DFT results

## orthorhombic CsC (space group Pnma, orthorhombic)
DFT-PBEsol results
calculated lowest direct band-gap energy E$_{dir}$: 3.016 eV